r²SCAN gives TaNbS₅ [C2] a ρ_calc of 4.615 g/cm3, a mean nearest-neighbour distance of 2.287 Å, a cell length a of 15.19 Å, a b lattice parameter of 6.296 Å, a length of lattice vector c of 6.811 Å and a cell angle beta (conventional cell) of 106.4 deg.
GGA-PBEsol predicts that a substitutional W impurity at the Ti site (site 1 of 3) in Ti₅Co₃ [P4/mmm] (1 in 20) has a D(E) averaged from about 0.4 eV below to about 0.4 eV above EF of 1.053 states/eV per atom, a spin polarization near EF of 1.65 % and a maximum local spin moment of 0.460 Bohr magnetons.
HSE predicts that the ZrNb₂MoN₄ (11-20) surface [P3m1] (6.0 Å film) has a D(E) averaged from about 0.2 eV below to about 0.2 eV above EF of 0.299 states/eV per atom.
MACE-MPA-0 (machine-learned potential) predicts that the (010) surface of Mo2Co3Si4 [Imm2] (11.6 Å film) has a surface energy γ of 2.2 J/m2.